{"formula": "amorphous InGaZnO4 (cooled at 270 K/ps)", "case": "Zn atom (bonded to 3 O and 1 H; to 4 O without the defect; 1.76 Å from the defect) at an O vacancy holding one H (charge -1; as H on metal; the missing O was bonded to 1 In, 1 Ga and 2 Zn; nearest metals Zn at 1.8 Å, In at 2.0 Å, Ga at 2.2 Å, Zn at 2.3 Å and In at 3.4 Å)", "xc": "r²SCAN", "remark": "not checked against measurements; a learned potential made the glass; it may ionize in a larger cell; metals trap two of the electrons, and in HSE06 such forms are almost never as stable as charge +1; includes a lasting rearrangement of the glass; without the cell's charged background, about 0.2 eV higher per unit of positive charge; with the core hole its sign may differ", "initial-state Zn 1s binding-energy shift (relative to its element's mean in the defect-free film) [eV]": 0.39, "initial-state Zn 1s binding-energy shift (relative to the same atom without the defect) [eV]": 0.05}
{"formula": "amorphous In-Ga-Zn-O (In:Ga:Zn = 1:3:2)", "case": "Zn atom (bonded to 5 O and 1 H; to 6 O without the defect; 2.04 Å from the defect) at an O vacancy holding two H (charge 0; as two H on metals; the missing O was bonded to 1 Ga and 3 Zn; nearest metals Ga at 1.8 Å, Zn at 2.0 Å, Zn at 2.2 Å, Zn at 2.2 Å and Ga at 3.0 Å)", "xc": "r²SCAN", "remark": "not checked against measurements; a learned potential made the glass; with the core hole its sign may differ", "initial-state Zn 1s binding-energy shift (relative to its element's mean in the defect-free film) [eV]": 0.13, "initial-state Zn 1s binding-energy shift (relative to the same atom without the defect) [eV]": 0.60}
{"formula": "amorphous In-Ga-Zn oxide (In:Ga:Zn = 1:3:6)", "case": "Zn atom (bonded to 4 O; 3.64 Å from the defect) at interstitial H (charge -1; as a hydroxyl; nearest metals Ga at 2.3 Å, Zn at 2.4 Å, Zn at 2.7 Å, Zn at 2.8 Å and In at 3.0 Å)", "xc": "r²SCAN", "remark": "not checked against measurements; a learned potential made the glass; metals trap two of the electrons, and in HSE06 such forms are almost never as stable as charge +1; without the cell's charged background, about 0.2 eV higher per unit of positive charge; with the core hole its sign may differ", "initial-state Zn 1s binding-energy shift (relative to its element's mean in the defect-free film) [eV]": 0.28, "initial-state Zn 1s binding-energy shift (relative to the same atom without the defect) [eV]": 0.19}
{"formula": "amorphous indium zinc oxide with an atomic In:Zn ratio of 1:5", "case": "Zn atom (bonded to 4 O; 3.96 Å from the defect) at an O vacancy holding one H (charge -1; as H on metal; the missing O was bonded to 4 Zn; nearest metals Zn at 1.8 Å, Zn at 1.9 Å, Zn at 2.2 Å, Zn at 2.8 Å and Zn at 3.4 Å)", "xc": "r²SCAN", "remark": "not checked against measurements; a learned potential made the glass; it may ionize in a larger cell; metals trap two of the electrons, and in HSE06 such forms are almost never as stable as charge +1; without the cell's charged background, about 0.2 eV higher per unit of positive charge; with the core hole its sign may differ", "initial-state Zn 1s binding-energy shift (relative to its element's mean in the defect-free film) [eV]": -0.21, "initial-state Zn 1s binding-energy shift (relative to the same atom without the defect) [eV]": 0.39}
{"formula": "amorphous indium zinc oxide with an atomic In:Zn ratio of 1:3", "case": "Zn atom (bonded to 4 O; 2.43 Å from the defect) at interstitial H (charge -1; as a hydroxyl; nearest metals Zn at 2.2 Å, Zn at 2.4 Å, Zn at 2.4 Å, In at 2.6 Å and Zn at 2.7 Å)", "xc": "r²SCAN", "remark": "not checked against measurements; a learned potential made the glass; it may ionize in a larger cell; metals trap two of the electrons, and in HSE06 such forms are almost never as stable as charge +1; includes a lasting rearrangement of the glass; without the cell's charged background, about 0.2 eV higher per unit of positive charge; with the core hole its sign may differ", "initial-state Zn 1s binding-energy shift (relative to its element's mean in the defect-free film) [eV]": 0.11, "initial-state Zn 1s binding-energy shift (relative to the same atom without the defect) [eV]": -0.09}
{"formula": "amorphous In-Ga-Zn-O (In:Ga:Zn = 5:1:6)", "case": "Zn atom (neighbours O at 1.97, 1.98 and 2.12 Å; H at 1.60 Å; nearest metal Zn at 2.59 Å; 1.6 Å from the defect) at interstitial H (charge -1; as H on metal; nearest metals Zn at 1.6 Å, Zn at 1.7 Å, In at 2.7 Å, In at 3.4 Å and Ga at 3.6 Å)", "xc": "r²SCAN", "remark": "not checked against measurements; a learned potential made the glass; usually not the lowest form at this charge; includes a lasting rearrangement of the glass; without the cell's charged background, about 0.2 eV higher per unit of positive charge; with the core hole its sign may differ", "initial-state Zn 1s binding-energy shift (relative to its element's mean in the defect-free film) [eV]": 0.46, "initial-state Zn 1s binding-energy shift (relative to the same atom without the defect) [eV]": 0.13}
{"formula": "amorphous In-Ga-Zn-O (In:Ga:Zn = 5:1:3)", "case": "Zn atom (neighbours O at 1.98, 1.99 and 1.99 Å; H at 1.63 Å; nearest metal Zn at 2.86 Å; 1.63 Å from the defect) at interstitial H (charge -1; as H on metal; nearest metals Zn at 1.6 Å, Zn at 1.7 Å, Zn at 2.9 Å, In at 2.9 Å and Ga at 3.0 Å)", "xc": "r²SCAN", "remark": "not checked against measurements; a learned potential made the glass; usually not the lowest form at this charge; without the cell's charged background, about 0.2 eV higher per unit of positive charge; with the core hole its sign may differ", "initial-state Zn 1s binding-energy shift (relative to its element's mean in the defect-free film) [eV]": 0.19, "initial-state Zn 1s binding-energy shift (relative to the same atom without the defect) [eV]": -0.10}
{"formula": "amorphous In-Ga-Zn-O (In:Ga:Zn = 2:1:1)", "case": "Zn atom (bonded to 4 O; 3.83 Å from the defect) at interstitial H (charge +1; as a hydroxyl; nearest metals Ga at 2.5 Å, Zn at 2.6 Å, In at 2.7 Å, Zn at 2.8 Å and In at 3.0 Å)", "xc": "r²SCAN", "remark": "not checked against measurements; a learned potential made the glass; includes a lasting rearrangement of the glass; without the cell's charged background, about 0.2 eV higher per unit of positive charge; with the core hole its sign may differ", "initial-state Zn 1s binding-energy shift (relative to its element's mean in the defect-free film) [eV]": 0.05, "initial-state Zn 1s binding-energy shift (relative to the same atom without the defect) [eV]": 0.07}
{"formula": "amorphous gallium zinc oxide with an atomic Ga:Zn ratio of 1:5", "case": "Zn atom (bonded to 4 O; to 3 O without the defect; 3.63 Å from the defect) at an O vacancy (charge +2; the missing O was bonded to 4 Zn; nearest metals Zn at 2.4 Å, Zn at 2.5 Å, Zn at 2.5 Å, Zn at 2.7 Å and Zn at 3.6 Å)", "xc": "r²SCAN", "remark": "not checked against measurements; a learned potential made the glass; without the cell's charged background, about 0.2 eV higher per unit of positive charge; with the core hole its sign may differ", "initial-state Zn 1s binding-energy shift (relative to its element's mean in the defect-free film) [eV]": 0.33, "initial-state Zn 1s binding-energy shift (relative to the same atom without the defect) [eV]": -0.32}
{"formula": "amorphous In-Ga-Zn-O (In:Ga:Zn = 1:1:2)", "case": "Zn atom (bonded to 4 O; 3.11 Å from the defect) at interstitial H (charge -1; as a hydroxyl; nearest metals Ga at 2.5 Å, In at 2.7 Å, Ga at 2.8 Å, In at 3.0 Å and Zn at 3.1 Å)", "xc": "r²SCAN", "remark": "not checked against measurements; a learned potential made the glass; the structure isn't a minimum in HSE06; metals trap two of the electrons, and in HSE06 such forms are almost never as stable as charge +1; includes a lasting rearrangement of the glass; without the cell's charged background, about 0.2 eV higher per unit of positive charge; with the core hole its sign may differ", "initial-state Zn 1s binding-energy shift (relative to its element's mean in the defect-free film) [eV]": -0.30, "initial-state Zn 1s binding-energy shift (relative to the same atom without the defect) [eV]": -0.32}
{"formula": "amorphous In-Ga-Zn oxide (In:Ga:Zn = 4:2:3)", "case": "Zn atom (neighbours O at 1.90, 2.00, 2.02 and 2.05 Å; nearest metal Zn at 2.91 Å; 2.43 Å from the defect) at interstitial H (charge +1; as a hydroxyl; nearest metals Zn at 2.3 Å, Zn at 2.4 Å, Zn at 2.8 Å, In at 2.9 Å and Zn at 2.9 Å)", "xc": "r²SCAN", "remark": "not checked against measurements; a learned potential made the glass; without the cell's charged background, about 0.2 eV higher per unit of positive charge; with the core hole its sign may differ", "initial-state Zn 1s binding-energy shift (relative to its element's mean in the defect-free film) [eV]": -0.13, "initial-state Zn 1s binding-energy shift (relative to the same atom without the defect) [eV]": 0.40}
{"formula": "amorphous Ga-Zn oxide (Ga:Zn = 2:1)", "case": "Zn atom (with a share of the trapped electrons; neighbours O at 1.94 and 2.04 Å; nearest metal Zn at 2.33 Å; 2.61 Å from the defect) at interstitial H (charge -1; as a hydroxyl; nearest metals Zn at 2.4 Å, Zn at 2.5 Å, Zn at 2.6 Å, Zn at 2.8 Å and Ga at 2.8 Å)", "xc": "r²SCAN", "remark": "not checked against measurements; a learned potential made the glass; metals trap two of the electrons, and in HSE06 such forms are almost never as stable as charge +1; includes a lasting rearrangement of the glass; without the cell's charged background, about 0.2 eV higher per unit of positive charge; with the core hole its sign may differ", "initial-state Zn 1s binding-energy shift (relative to its element's mean in the defect-free film) [eV]": 0.52, "initial-state Zn 1s binding-energy shift (relative to the same atom without the defect) [eV]": 0.54}
{"formula": "amorphous In-Ga-Zn-O (In:Ga:Zn = 1:1:4)", "case": "Zn atom (bonded to 4 O; 2.40 Å from the defect) at an O vacancy (charge +2; the missing O was bonded to 1 In and 3 Zn; nearest metals Zn at 2.4 Å, Zn at 2.4 Å, Zn at 2.4 Å, In at 2.6 Å and Zn at 3.1 Å)", "xc": "r²SCAN", "remark": "not checked against measurements; a learned potential made the glass; includes a lasting rearrangement of the glass; without the cell's charged background, about 0.2 eV higher per unit of positive charge; with the core hole its sign may differ", "initial-state Zn 1s binding-energy shift (relative to its element's mean in the defect-free film) [eV]": 0.50, "initial-state Zn 1s binding-energy shift (relative to the same atom without the defect) [eV]": 0.47}
{"formula": "amorphous In-Ga-Zn oxide (In:Ga:Zn = 2:1:2)", "case": "Zn atom (bonded to 4 O; to 5 O without the defect; 3.08 Å from the defect) at an O vacancy (charge +2; the missing O was bonded to 2 Ga and 1 Zn; nearest metals Zn at 2.1 Å, Ga at 2.3 Å, Ga at 2.8 Å, Zn at 3.1 Å and In at 3.1 Å)", "xc": "r²SCAN", "remark": "not checked against measurements; a learned potential made the glass; without the cell's charged background, about 0.2 eV higher per unit of positive charge; with the core hole its sign may differ", "initial-state Zn 1s binding-energy shift (relative to its element's mean in the defect-free film) [eV]": 0.49, "initial-state Zn 1s binding-energy shift (relative to the same atom without the defect) [eV]": 0.18}